Simulation summary

K2NbCl6 [P4/mnc] by PBEsol+U (remark: has imaginary modes; without LO-TO splitting) -> highest phonon wavenumber at q = 0 (without LO–TO splitting) 325 cm⁻¹
SrS3O9 [P21] by DFT-r2SCAN -> frequency of the strongest IR mode 1265 cm⁻¹, infrared intensity I_IR of the strongest IR-active phonon 860 km/mol, infrared intensity sum 6813 km/mol, highest polar longitudinal optical phonon frequency 1334 cm⁻¹
GaCdCuS3 [Cm] by r²SCAN + spin-orbit coupling (remark: The undoped crystal's own electrons and holes change the coefficient by 10 μV/K or more up to 10¹⁸ per cm³ at 600 K and up to 10¹⁹ at 900 K, and the second set's often at heavier doping and lower temperature too. Those values, of which some even have their sign reversed, hang on the gap, and on giving electrons and holes the same relaxation time. r2SCAN usually makes a gap too narrow. HSE06 gives these bands a gap of 1.42 eV) -> intrinsic σ/τ along the most conductive axis at 600 K 0.038 ×10¹⁸ per Ω m s, intrinsic σ/τ along the most conductive axis at 900 K 0.37 ×10¹⁸ per Ω m s, relaxation-time-normalized conductivity at 600 K (undoped, second-highest principal value) 0.025 ×10¹⁸ per Ω m s, relaxation-time-normalized conductivity at 900 K (undoped, second-highest principal value) 0.24 ×10¹⁸ per Ω m s, smallest eigenvalue of the σ/τ tensor at zero doping and 600 K 0.022 ×10¹⁸ per Ω m s, smallest eigenvalue of the σ/τ tensor at zero doping and 900 K 0.22 ×10¹⁸ per Ω m s
Ga2BaSiSe6 [P1], at 300 K by r²SCAN+rVV10 -> phononic part of the thermal conductivity for heat flow along the crystallographic a axis 0.86 W m-1 K-1, κ_lat (b axis) 0.95 W m-1 K-1, lattice thermal conductivity along [001] 0.85 W m-1 K-1